Computed values

[mBEEF] ordered AlSb₀.₅P₀.₅ [I4̄2d] (remark: doubtful: it includes the strain energy of another functional's geometry): excess enthalpy over a mechanical mixture of P42/mnm AlP and P42/mnm AlSb = 81.88 meV per atom